DFT results

- BaSrCaSeO₆ (No. 216): DFT-r2SCAN magnetic moment 0.0 μ_B/atom
- KB₂F₇ (No. 1): r2SCAN+rVV10 (remark: without LO-TO splitting) ω_max(Γ) 1261 cm⁻¹